Calculated properties

At the r2SCAN+rVV10 level, orthorhombic C$_{12}$H$_8$N$_2$O$_4$Zn (Fdd2) shows a nearest neighbours (H–C) of 1.08 Å, a nearest neighbours (C–O) of 1.25 Å, a nearest neighbours (N–C) of 1.34 Å, a nearest neighbours (C–C) of 1.39 Å and a nearest neighbours (Zn–O) of 2.01 Å.